crystal & space group & system & method & result \\
\hline
monoclinic HfO2 & - & Li_i–La_Hf complex, charge +1, spin 1/2, about C1 symmetry, nucleus: Li with 4 O at 1.83 to 2.02 Å and 3 Hf at 2.58 to 2.75 Å, part of the defect, 2.8 Å from the atom with the most spin & HSE & ⁷Li Fermi contact coupling A_iso -1.53 MHz; ⁷Li dipolar hyperfine coupling T (A∥ = a_iso + 2T) 1.47 MHz; CQ(⁷Li) -0.24 MHz; EFG asymmetry parameter η 0.79; atomic spin population (Voronoi partitioning) -0.004 electrons \\
beta-Ga2O3 & C2/m & Li on Ga's site next to N on O's site, charge 0, spin 1/2, on the O site with 3 Ga at a mean 1.91 Å and the Ga site with 6 O at a mean 2.00 Å, about C1 symmetry, nucleus: Li with 5 O at 1.94 to 2.22 Å, part of the defect, 2.98 Å from the atom with the most spin & r²SCAN on HSE06 geometries & ⁷Li Fermi contact coupling A_iso -0.34 MHz; ⁷Li dipolar hyperfine coupling T (A∥ = a_iso + 2T) 1.07 MHz; CQ(⁷Li) -0.16 MHz; atomic spin population (Voronoi partitioning) 0.004 electrons \\